trigonal TiVTe$_{2}$ (P$\bar{3}$m1) by r2SCAN+rVV10 => formation energy from the elements -0.69 eV per atom
Mo6Ni16Ge7 (Fm-3m) by r2SCAN => formation energy from the elements -0.18 eV per atom
cubic ZrSiO$_{4}$ (Ia$\bar{3}$d) by PBEsol => formation energy from the elements -2.97 eV per atom; vs lab value: ZrSiO4 (zircon, I41/amd): formation enthalpy -2023.8 kJ/mol (298 K)
rhombohedral Zr$_{12}$Co$_{15}$Al$_{32}$ (R$\bar{3}$m) by r2SCAN => formation energy from the elements -0.56 eV per atom
trigonal CsSc$_{2}$O$_{2}$N (P$\bar{3}$m1) by r2SCAN+rVV10 => formation energy from the elements -2.66 eV per atom
monoclinic NaCuHgHfO$_{4}$ (P2/c) by r2SCAN => formation energy from the elements -1.97 eV per atom
K2PdSe2 (Immm) by r2SCAN => formation energy from the elements -1.06 eV per atom
trigonal Nb$_{2}$CCl$_{2}$ (P$\bar{3}$m1) by r2SCAN+rVV10 => formation energy from the elements -1.25 eV per atom
cubic Nd$_{2}$Ir$_{2}$O$_{7}$ (Fd$\bar{3}$m) by r2SCAN => formation energy from the elements -2.19 eV per atom
triclinic Ba$_{2}$Mo$_{2}$O$_{4}$(OH)F$_{7}$ (P$\bar{1}$) by r2SCAN => formation energy from the elements -2.91 eV per atom
Ca2TaN3 (C2/c) by r2SCAN => formation energy from the elements -1.40 eV per atom
tetragonal TlNbO$_{3}$ (P4mm) by r2SCAN => formation energy from the elements -2.30 eV per atom